gaseous Si(vinyl)3 (name: trivinylsilicon) was studied in PBE0-D3(BJ)//ωB97X-D3(BJ) (remark: not checked against measurements), where its vertical ionization energy equals 6.74 eV, its adiabatic ionization energy equals 6.12 eV, its vertical electron affinity equals 0.83 eV, its adiabatic electron affinity equals 1.17 eV and its anion vertical detachment energy equals 1.76 eV. gaseous InH3(NMe3) (name: trihydrido(trimethylamine)indium) was studied in B2GP-PLYP-D3(BJ)//ωB97X-D3(BJ) (remark: not checked against measurements), where its vertical ionization energy equals 9.36 eV and its adiabatic ionization energy (the cation is in loosely held pieces) equals 8.37 eV. Within B2GP-PLYP-D3(BJ)//ωB97X-D3(BJ), gaseous SbH2 (name: antimony dihydride) (remark: not checked against measurements) is found to have a vertical ionization energy of 8.60 eV, an adiabatic ionization energy of 8.61 eV, a vertical electron affinity of 1.22 eV, an adiabatic electron affinity of 1.25 eV and an anion vertical detachment energy of 1.23 eV. gaseous AuMe(PF3) (name: methyl(trifluorophosphine)gold) was studied in r2SCAN-D4//ωB97X-D3(BJ) (remark: not checked against measurements), where its vertical ionization energy equals 9.45 eV, its adiabatic ionization energy equals 9.01 eV, its adiabatic electron affinity equals 0.62 eV and its anion vertical detachment energy equals 2.99 eV. Within B2GP-PLYP-D3(BJ)//ωB97X-D3(BJ), gaseous RuCpMe(CO) (name: carbonyl(cyclopentadienyl)(methyl)ruthenium) (remark: not checked against measurements) is found to have a vertical ionization energy of 7.72 eV, an adiabatic ionization energy of 7.29 eV, a vertical electron affinity of 0.92 eV, an adiabatic electron affinity of 1.39 eV and an anion vertical detachment energy of 1.79 eV. gaseous SnF4(NMe3) (name: tetrafluoro(trimethylamine)tin) was studied in r2SCAN-D4//ωB97X-D3(BJ) (remark: not checked against measurements), where its vertical ionization energy equals 10.89 eV, its adiabatic ionization energy (the cation is in loosely held pieces) equals 8.74 eV, its vertical electron affinity equals 0.19 eV, its adiabatic electron affinity equals 1.48 eV and its anion vertical detachment energy equals 2.79 eV. gaseous Ga(allyl)2 (name: bis(allyl)gallium) was studied in r2SCAN-D4//ωB97X-D3(BJ) (remark: not checked against measurements), where its vertical ionization energy equals 6.70 eV, its adiabatic ionization energy equals 6.03 eV, its vertical electron affinity equals 1.15 eV, its adiabatic electron affinity equals 1.58 eV and its anion vertical detachment energy equals 1.76 eV. gaseous RuO3F (name: fluorotrioxoruthenium) was studied in B2GP-PLYP-D3(BJ)//ωB97X-D3(BJ) (remark: not checked against measurements; the double hybrid and the other functionals disagree), where its vertical ionization energy equals 9.21 eV and its adiabatic ionization energy equals 9.08 eV.